DFT results

According to HSE06, AgAl2OCl5 (Pbca) has a computed VBM–CBM gap of 5.0 eV.

According to r²SCAN+rVV10, TcTl<sub>2</sub>I<sub>2</sub>Cl<sub>4</sub> (#12) has a computed VBM–CBM gap of 1.4 eV.

At the r²SCAN+rVV10 level, C<sub>4</sub>H<sub>10</sub>ClF<sub>2</sub>N (#14) shows a computed VBM–CBM gap of 6.3 eV.

According to HSE06, Zr<sub>2</sub>UCa<sub>3</sub>P<sub>6</sub> (#12) has a computed VBM–CBM gap of 0.0 eV.